- gas-phase reaction Ta(NEt)Me3 → Ta(NEt)Me2 + Me: CCSD(T)//PBE0-D3(BJ) bond dissociation enthalpy at 298 K 336.4 kJ/mol
- gas-phase reaction Ir(CO)4 → Ir(CO)3 + CO: PBE0-D3(BJ) (remark: not checked against measurements) bond dissociation enthalpy at 298 K 147.0 kJ/mol, reaction entropy at a temperature of 298 K and a pressure of 1 bar 163 J/(mol K)
- gas-phase reaction WOCl4(OMe2) → WOCl4 + Me2O: PBE0-D3(BJ) (remark: this method missed its lab check) bond dissociation enthalpy at 298 K 59.5 kJ/mol, reaction entropy at a temperature of 298 K and a pressure of 1 bar 156 J/(mol K)
- gas-phase reaction GaEt3(PMe3) → GaEt3 + PMe3: ωB97M-V//PBE0-D3(BJ) (remark: this method missed its lab check) bond dissociation enthalpy at 298 K 77.1 kJ/mol, Gibbs energy change on reaction at 298 K and 1 bar 26 kJ/mol, Gibbs energy change on reaction at 500 K and 1 bar -10 kJ/mol, Gibbs energy change on reaction at 700 K and 1 bar -46 kJ/mol